| compound | symmetry | system | theory | remark | result |
|---|---|---|---|---|---|
| wurtzite aluminium nitride | - | pair made of calcium replacing aluminum and lithium replacing aluminum, charge 0, spin 1/2, about C1 symmetry, nucleus: Ca with 5 N at 2.21 to 2.89 Å, part of the defect, 2.48 Å from the atom with the most spin | PBEsol on HSE06 geometries | - | quadrupole coupling constant e²qQ/h of ⁴³Ca -1.64 MHz; net spin within the atom's Voronoi cell 0.015 electrons |
| beta-gallia | - | pair made of fluorine replacing oxygen and magnesium replacing gallium, charge +1, spin 1/2, on the O site with 3 Ga at a mean 1.91 Å and the Ga site with 6 O at a mean 2.00 Å, about C1 symmetry, nucleus: O with 3 Ga at 1.84 to 1.97 Å, 3.04 Å from the atom with the most spin | HSE06 | - | principal component of A(¹⁷O) with the smallest absolute value 0.07 MHz; intermediate-magnitude principal value of the ¹⁷O hyperfine tensor 0.18 MHz; oxygen-17 hyperfine interaction tensor eigenvalue farthest from zero -12.0 MHz; core-polarisation term of the isotropic ¹⁷O HFCC 3.18 MHz |
| vanadium trialuminide | I4/mmm, #139 | pair made of an interstitial nitrogen atom and an aluminum-site vacancy, V_Al at Wyckoff 4d, D0₂₂ (Al3Ti-type) | r2SCAN | not checked against measurements | ΔE_f relative to the most stable N site (Al-rich limit set by E_f = 0 for a native defect) 2.20 eV; ΔE_f relative to the most stable N site (V-rich limit set by E_f = 0 for a native defect) 0.58 eV; E_f − E_f,min for N sites at mid-range chemical potentials 0.99 eV |
| hafnium zirconate | Pc, #7 | gold replacing hafnium, net spin moment: 1 μB for charge 0, 0 μB for charge -1 | r2SCAN | such values missed their lab check | E_rel (q = 0, from the q = -1 geometry) 0.91 eV; dimensionless Huang–Rhys coupling constant S for the defect relaxing in charge state 0 from its charge -1 geometry 27; effective phonon energy ħΩ in charge state 0, along the 0/-1 configuration coordinate 27 meV; E_rel (q = -1, from the q = 0 geometry) 1.07 eV; dimensionless Huang–Rhys coupling constant S for the defect relaxing in charge state -1 from its charge 0 geometry 36; effective phonon energy ħΩ in charge state -1, along the 0/-1 configuration coordinate 24 meV |
| β-Si3N4(0001) functionalized with 6.0 Si–H bonds per nm² and 6.0 NH per nm² | - | recoil ejection of N from the surface, 1.50 nm² slab at 0 K, N launched along the outward normal from 1.01 Å below the top atom, 3 bonds to substrate Si | r2SCAN molecular dynamics | not checked against measurements; from the kinematics of one elastic head-on hit from behind, so not a sputtering threshold | He ion energy required to give the threshold recoil in a head-on elastic collision 18.5 eV; Ne ion energy required to give the threshold recoil in a head-on elastic collision 13.2 eV; Ar ion energy required to give the threshold recoil in a head-on elastic collision 16.7 eV; Kr ion energy required to give the threshold recoil in a head-on elastic collision 26.1 eV; Xe ion energy required to give the threshold recoil in a head-on elastic collision 36.8 eV; electron beam energy at the knock-on threshold 76.1 keV |
| low-quartz SiO2(10-10) with 7.6 vicinal silanols per nm² | - | reaction O-H* + InMe3 → O-InMe2* + CH4 (first ligand exchange), in-plane supercell area 1.31 nm² | transition-state theory on ωB97M-V//r2SCAN+rVV10 with a CCSD(T) cluster correction | r2SCAN+rVV10 missed its lab check on barriers | log10(k/s⁻¹) from the adsorbed state at 300 °C 7.7; log10(k/s⁻¹) from the adsorbed state at 400 °C 8.4 |
| gaseous MoBr2(CO) | - | name: dibromo(carbonyl)molybdenum | binary-encounter-Bethe (BEB) theory on G0W0 levels//ωB97X-D3(BJ) | not checked against measurements | total electron ionization cross section at 70 eV 17.2 Å²; total electron ionization cross section at 100 eV 16.3 Å²; total electron ionization cross section at 200 eV 12.7 Å²; total electron ionization cross section at 500 eV 7.32 Å²; total electron ionization cross section at 1000 eV 4.41 Å² |
| Co | P63/mmc | cleavage through a sheet of La on Co sites in the (0001) plane, 4.78 La per nm² or 1 per 4 primitive cells of the plane, neutral cell, cut between atomic planes 1.98 Å apart | PBEsol | - | traction at a rigid opening displacement of 0.25 Å 17.8 GPa; traction at a rigid opening displacement of 0.45 Å 23.3 GPa; traction at a rigid opening displacement of 0.6 Å 24.1 GPa; traction at a rigid opening displacement of 0.65 Å 24.1 GPa; traction at a rigid opening displacement of 0.9 Å 21.8 GPa; traction at a rigid opening displacement of 1.4 Å 14.3 GPa |
| hydrogen interstitial (H_i) in a-In-Ga-Sn-O with In:Ga:Sn = 1:1:1 | - | q = +1, hydroxyl, r(O–Sn) = 1.99 Å, r(O–In) = 2.47 Å, r(H···O) = 2.13 Å for the next-nearest O | r2SCAN | a learned potential made the glass; this method's wavenumbers just missed their lab check | ν_O-H (harmonic) 3667 cm-1; interatomic distance of the O–H bond 0.970 Å; Bader charge of H 0.61 e |
| the aqueous oxidation of the Si-Ge bond of Si(GeH3)(OH)F-GeH3 (a cluster model of SiGe) by peracetic acid | - | 3 further explicit waters, etchant at 1 mol/L, multistep oxidation | ωB97M-V/C-PCM//B3LYP-D4 | this method missed its lab check; the change with temperature is unreliable; ωB97M-V's barriers for Ge and SiGe are far above those from measured etch rates | log10 k (Eyring, per bond, k in s⁻¹, 80 °C, 1 M etchant) 0.8 |
| adsorbate-free Sb-terminated Si(001) surface with 2×1 periodicity | - | reaction Pb (adatom) + Sb (top layer) → Pb (top layer) + Sb (adatom) (incorporation of an adatom), in-plane supercell area 2.36 nm² | HSE06-D3(BJ)//r2SCAN+rVV10 | not checked against measurements; includes a rearrangement of the surface | ΔE of incorporation (negative = energetically favorable) 1.09 eV |
| amorphous In-Ga-O with In:Ga = 2:1 | - | In atom (bonded to 6 O; to 5 O without the defect; 2.53 Å from the defect) at interstitial H (charge +1; as a hydroxyl; nearest metals In at 2.5 Å, In at 2.5 Å, In at 2.8 Å, In at 3.0 Å and In at 3.1 Å) | r2SCAN | not checked against measurements; a learned potential made the glass; without the cell's charged background, about 0.2 eV higher per unit of positive charge; with the core hole its sign may differ | initial-state In 1s binding energy relative to the average for indium in the defect-free film 0.40 eV; initial-state contribution to the In 1s binding energy shift, referenced to the same atom with no defect present 0.37 eV |
| amorphous multicomponent oxide with In, Ga and Zn cations in a mole ratio of 1:3:2 | - | O atom (bonded to 2 Ga and 1 Zn at 1.85 to 1.96 Å), defect-free quenched configuration #6 | r2SCAN | such values missed their lab check; a learned potential made the glass; the sign means little, as η is near 1 | C_Q(¹⁷O) -4.38 MHz; η (EFG) 0.99 |
| rutile titania | P4_2/mnm, #136 | chromium replacing titanium, charge +1, spin 1/2, about C1 symmetry, nucleus: O with 1 Cr at 1.90 Å and 2 Ti at 1.92 to 2.07 Å, 1.9 Å from the atom with the most spin | HSE06 | - | integrated p spin density inside the atomic PAW sphere -0.009 electrons |
| amorphous Ga-Zn oxide (Ga:Zn = 1:1) | - | Ga atom (bonded to 5 O; 3.40 Å from the defect) at an O vacancy (charge 0; the missing O was bonded to 1 Ga and 2 Zn; nearest metals Ga at 1.5 Å, Zn at 1.8 Å, Zn at 2.1 Å, Ga at 2.8 Å and Ga at 3.3 Å) | r2SCAN | such values missed their lab check; a learned potential made the glass | ⁷¹Ga quadrupole coupling C_Q (eQV_zz/h) -11.7 MHz; η (EFG) 0.67 |
| m-hafnium dioxide | - | pair made of tin replacing hafnium and zirconium replacing hafnium, charge -1, spin 1/2, about C1 symmetry, nucleus: O with 3 Hf at 2.10 to 2.21 Å and 1 Sn at 2.35 Å, 2.35 Å from the atom with the most spin | HSE06 | this charge is never the stable one | principal component of A(¹⁷O) with the smallest absolute value -55.0 MHz; intermediate-magnitude principal value of the ¹⁷O hyperfine tensor -55.2 MHz; oxygen-17 hyperfine interaction tensor eigenvalue farthest from zero -73.5 MHz; core-polarisation term of the isotropic ¹⁷O HFCC 3.94 MHz |
| polar orthorhombic (Pca21) Hf0.5Zr0.5O2 with Ba on 3.12% of the cation sites and compensating vacancies on 1.56% of the O sites | - | clamped to the polar phase's (111) plane at 0% biaxial strain, in its own lowest orientation, one quasi-random Zr16Hf15BaO63 cell | HSE06 on r2SCAN+rVV10 geometries | not checked against measurements | relative energy with respect to the ferroelectric Pca2_1 film 0.0 meV per formula unit |
| the aqueous cleavage of the Si-O bond of Si(OH)3-OH by OH⁻ | - | no further explicit waters, etchant at 1 mol/L, associative path | DLPNO-CCSD(T)/CBS//B3LYP-D4 plus ωB97M-V/SMD solvation | this method missed its lab check; the change with temperature is unreliable; with so few waters the barrier may be far off | log10 k (Eyring, per bond, k in s⁻¹, 80 °C, 1 M etchant) 4.0 |
| fluorinated α-Al2O3(0001), with 15.3 F per nm² | - | ligand transfer F* + TaCl5 → Cl* + TaFCl4, which hands Cl to a top Al atom (originally bonded to 3 O and 3 F), 1.37 nm² cell | HSE06-D3(BJ)//r2SCAN+rVV10 | not checked against measurements | E_ads before reaction (negative = bound) -0.55 eV; overall reaction energy for the lowest-energy surface structure found, separated reactants to separated products 0.76 eV |
| zinc-blende cadmium(II) telluride | - | pair made of arsenic replacing tellurium and a tellurium-site vacancy, ground-state structure at each charge state q | HSE06 | not checked against measurements | lowest principal value of the defect elastic dipole, q = +1, Fermi energy at the valence-band maximum (expansion positive) 4.1 eV; median eigenvalue of P_ij for q = +1 and E_F = E_v (positive = lattice expansion) 4.2 eV; largest eigenvalue of the defect force-dipole tensor at charge +1, with the Fermi level at the valence band edge (positive when the defect expands the lattice) 4.5 eV |
| gas-phase proton-transfer reaction Sn(CH3)4 + HBr → Sn(CH3)3Br + CH4 | - | - | CCSD(T)//ωB97X-D3(BJ) | - | H(products) − H(reactants) at 298 K -138.9 kJ mol⁻¹ |
| wurtzite gallium(III) nitride | - | niobium replacing gallium, charge 0, spin 1, about C3v symmetry, nucleus: Nb with 4 N at 2.06 to 2.16 Å, part of the defect and with the most spin | r2SCAN on HSE06 geometries | transition-metal guests' couplings missed their lab check; much of the isotropic part may be the PAW potential's error; the PAW potential put a test molecule's isotropic part far off; the orbital term is left out, and may be large; in a test radical the isotropic part was over 25% off the all-electron value | ⁹³Nb Fermi contact hyperfine coupling a_iso -199 MHz |
| NH3 on θ-CuAl2(101), Al/Cu termination | - | - | r2SCAN+rVV10//rev-vdW-DF2 | the same calculation in rev-vdW-DF2 missed its lab check | adsorption energy, with more negative values meaning stronger binding -1.02 eV |
| Si4O5N2 on Si(001) | - | Si atom (bonded to 1 O at 1.62 Å, 1 F at 1.66 Å and 2 Si at 2.31 to 2.35 Å; bonded to the added F; 1.1 Å into the Si from the interface) at a regular Si-Si bond with added F (charge +1; 0.9 Å into the Si from the interface) in a stack | r2SCAN ΔSCF on HSE06 geometries | atoms' shifts narrowly missed their lab check; one small model of the interface; the frozen core made Si's shifts 12% too large in test molecules | Si 2p BE shift vs. the same atom without the defect 1.50 eV |
| gaseous Al(tBu) | - | name: (tert-butyl)aluminium | binary-encounter-Bethe (BEB) theory on G0W0 levels//ωB97X-D3(BJ) | not checked against measurements | total electron ionization cross section at 8 eV 0.201 Å²; total electron ionization cross section at 10 eV 0.927 Å²; total electron ionization cross section at 12 eV 1.76 Å²; total electron ionization cross section at 15 eV 3.73 Å²; total electron ionization cross section at 20 eV 7.51 Å²; total electron ionization cross section at 30 eV 12.4 Å² |
| SiH4 adsorbed on Si-terminated TaSi2(10-12) precovered with 9.2 Cl per nm² | - | 1.53 nm² cell | optB88-vdW//rev-vdW-DF2 | the same calculation in rev-vdW-DF2 missed its lab check on clean surfaces; the surface itself rearranges; an adsorbed state may be short-lived; the layer has a lower arrangement that the search missed; may include a further rebuilding of the surface; the layer is metastable; the clean surface was searched harder than the layer; it binds differently on the clean surface | weakening of adsorption relative to the clean surface (positive if weaker) 0.37 eV |
| trinickel silicide | Pm-3m, #221 | indium impurity atoms dissolved, rich limits from the elemental reference phases or the onset of spontaneous vacancy formation, neglecting secondary compound phases | PBEsol on r2SCAN geometries | the same calculation in r2SCAN missed its lab check; this route is in doubt | equilibrium activation energy for diffusion by the Ni vacancy mechanism, relative to its most stable site (Ni-rich limit) 4.28 eV; equilibrium activation energy Q for diffusion via Ni vacancies in the Si-rich limit, measured from its lowest-energy site 1.74 eV |
| reaction Ni(CH3N(CH3)CH2CHN(CH3)CH3)* → Ni* + CH3N(CH3)CH2CHN(CH3)CH3* on Ni/Si-terminated NiSi(010) (axes b < a < c) | - | - | rev-vdW-DF2 | this method puts whole depositions too far uphill | ΔE of reaction with adsorbates at infinite separation 0.02 eV |
| Os | P63/mmc | free-standing 1.08 nm thick (0001) film, 5 atomic layers, 300 K, current along [11-20], by projection on atomic spheres | r2SCAN | - | proportion of the total ballistic conductance G_bal in atomic plane 4, counting from the top 16.6 %; proportion of the total ballistic conductance G_bal in atomic plane 5, counting from the top 25.1 % |
| Ge–N bond scission by HF(aq) in the GeF3-NHGe(OH)3 cluster model of an oxidized Ge nitride surface | - | explicit solvation by 3 further H2O, 1 mol dm⁻³ etchant, by an associative mechanism | PBE0-D3(BJ)/SMD//B3LYP-D4 | this method missed its lab check | Gibbs free energy of the fourth intermediate (adduct) relative to the separated reactants at 25 °C -59.1 kJ mol⁻¹; relative Gibbs energy of transition state 5 (Ge–N scission, 25 °C, separated reactants = 0) -17.0 kJ mol⁻¹; Gibbs free energy change from the separated reactants to the product complex at 25 °C -65.1 kJ mol⁻¹ |
| amorphous In-Ga-Zn oxide (In:Ga:Zn = 2:3:1) | - | Ga atom (bonded to 4 O; 2.57 Å from the defect) at interstitial H (charge +1; as a hydroxyl; nearest metals Ga at 2.5 Å, Ga at 2.6 Å, Ga at 2.6 Å, Zn at 2.7 Å and In at 2.8 Å) | r2SCAN | such values missed their lab check; a learned potential made the glass; the sign means little, as η is near 1 | ⁷¹Ga quadrupole coupling C_Q (eQV_zz/h) 17.5 MHz; η (EFG) 0.94 |
| clean TiN(100) | - | reaction SiH3(NiPr2) → SiH3* + NiPr2* (dissociative adsorption), in-plane supercell area 1.16 nm² | RPBE//r2SCAN+rVV10 | not checked against measurements; its electronic state is in doubt | E_ads before reaction (negative = bound) 0.35 eV; reaction energy relative to the separated reactants 1.67 eV |